First-principles data

compound & space group & functional & theoretical smallest direct gap [eV] & lab value \\
\hline
NaSbSe$_2$ & #166 & DFT (PBE) & 0.942 & NaSbSe2 (Fm-3m): band gap = 1.3 eV (298 K, approximate) \\
hexagonal diamond Si & P63/mmc & GW (G0W0 from PBE) & 1.639 & Si (Fd-3m): smallest direct gap = 3.5 eV (298 K, at zone centre) \\
AlGa$_2$InP$_4$ & #121 & HSE06@PBE & 2.305 & - \\
half-Heusler PtScSb & - & GW (G0W0 from PBEsol) & 0.942 & - \\